Calculated properties

Q: What does ωB97M-V//ωB97X-D3(BJ) give for gaseous Rh(EtCp)2⁺ (cation of: bis(ethylcyclopentadienyl)rhodium)?
A: The multiplicity of the electronic ground state is 1.

Task: estimate the ωB97M-V//ωB97X-D3(BJ) result for gaseous AlH(tBu)⁺ (cation of: (tert-butyl)hydridoaluminium).
Answer: multiplicity of the electronic ground state 1

Task: estimate the ωB97M-V//ωB97X-D3(BJ) result for gaseous V(OiPr)⁺ (cation of: isopropoxovanadium).
Answer: multiplicity of the electronic ground state 4

Q: What does ωB97M-V//PBE0-D3(BJ) give for gaseous RuCpH(CO)2?
A: The ground-state spin multiplicity (2S+1) is 1.

Task: estimate the ωB97M-V//ωB97X-D3(BJ) result for gaseous FeH2(CO) (name: carbonyldihydridoiron) (remark: a ground state's spin is unsure).
Answer: multiplicity of the electronic ground state 5

Q: What does ωB97M-V//ωB97X-D3(BJ) give for gaseous MoHCl⁺ (rearranged, cation of: chlorohydridomolybdenum)?
A: The multiplicity of the electronic ground state is 6.

Task: estimate the ωB97M-V//PBE0-D3(BJ) result for gaseous V(NH2)4.
Answer: ground-state spin multiplicity (2S+1) 2

Q: What does ωB97M-V//ωB97X-D3(BJ) give for gaseous GeF⁻ (anion of: fluorogermylidyne radical)?
A: The multiplicity of the electronic ground state is 3.

Task: estimate the ωB97M-V//ωB97X-D3(BJ) result for gaseous Ga(OSiH3) (name: (siloxo)gallium).
Answer: multiplicity of the electronic ground state 1

Task: estimate the ωB97M-V//ωB97X-D3(BJ) result for gaseous RuI2 (name: ruthenium diiodide).
Answer: multiplicity of the electronic ground state 5

Q: What does ωB97M-V//ωB97X-D3(BJ) give for gaseous Ta(O)H2⁻ (anion of: dihydridooxotantalum) (remark: a ground state's spin is unsure; spin-contaminated)?
A: The multiplicity of the electronic ground state is 1.

Task: estimate the ωB97M-V//ωB97X-D3(BJ) result for gaseous Rh(EtCp)(CO)⁺ (cation of: carbonyl(ethylcyclopentadienyl)rhodium).
Answer: multiplicity of the electronic ground state 2

Q: What does ωB97M-V//ωB97X-D3(BJ) give for gaseous Mo(CO)3(PH3) (name: tricarbonyl(phosphine)molybdenum)?
A: The multiplicity of the electronic ground state is 1.

Task: estimate the ωB97M-V//ωB97X-D3(BJ) result for gaseous OH⁺ (cation of: hydroxyl radical).
Answer: multiplicity of the electronic ground state 3

Task: estimate the ωB97M-V//PBE0-D3(BJ) result for gaseous HfBr (remark: spin-orbit coupling is treated only roughly).
Answer: ground-state spin multiplicity (2S+1) 2

Q: What does ωB97M-V//ωB97X-D3(BJ) give for gaseous VCl3(NMe2)⁻ (anion of: trichloro(dimethylamido)vanadium)?
A: The multiplicity of the electronic ground state is 3.